DFT results

Within PET-OMat-S (machine-learned potential), Pt2Ni3Cu5 in C2/m is found to have a mean atomic volume of 12.3 Å³/atom.
Within LDA, tetragonal Sr3Ru2O7 (-2.25% biaxial strain parallel to (100)) is found to have a computed band gap of 0.00 eV.